DFT results

At the DFT-HSE06 level, a nanosheet of NiCl2 (P63mc) (N = 3 layers) (remark: doubtful) shows an E_vac − E_VBM of 7.96 eV.
At the SevenNet-0 (machine-learned potential) level, OsTlO3 (R-3) (remark: doubtful: it relaxed to a cell whose proportions differ from the given one's by over 8%) shows an atomic volume of 19.6 Å³ per atom.